When a N-for-C substitution (NC) in tetragonal CSi7 (#115) (1 in every 4 substituted) is calculated with GFN1-xTB (tight binding), the N(E) within ~0.4 eV of EF is 0.119 states/eV per atom.

We ran MACE-MPA-0+D3(BJ) (machine-learned potential) on monoclinic Bi2Sb2STe5 (#6) and found that its bulk modulus B is 33 GPa.

When monoclinic ZnH2SeO5 (#15) is calculated with GGA-PBE (remark: doubtful), the directional harmonic mean hole mass ⟨1/mh*⟩⁻¹ is 2.783 m0.

When a sheet of SnSSe (Pm) (2 layers) is calculated with HSE06@PBE, the E_vac − E_CBM is 5.06 eV.